First-principles data

[RPBE//rev-vdW-DF2] adsorbed BH3 on Ru(0001) with preadsorbed B at 23.6 atoms/nm², simulation cell of 1.02 nm² in the surface plane (remark: the same calculation in rev-vdW-DF2 missed its lab check on clean surfaces; the surface itself rearranges; the layer rearranges into a lower form than its reference; the search may have missed a lower arrangement of the layer): E_ads (negative if bound) = -1.47 eV, weakening of adsorption relative to the clean surface (positive if weaker) = 0.90 eV
[r²SCAN+rVV10//rev-vdW-DF2] AlH2(Me-amd) adsorbed on Al-terminated NiAl(100), Me-amd: N,N'-dimethylacetamidinate (remark: the same calculation in rev-vdW-DF2 missed its lab check): E_ads (negative if bound) = -4.02 eV, E_f (vs. Al(s), CH4(g), NH3(g), H2(g)) = 0.74 eV
[optB88-vdW//rev-vdW-DF2] NH3 adsorbed on Mo(110) precovered with 3.6 PF3 per nm², 1.12 nm² cell (remark: the same calculation in rev-vdW-DF2 missed its lab check on clean surfaces): E_ads (negative if bound) = -1.46 eV, weakening of adsorption relative to the clean surface (positive if weaker) = -0.34 eV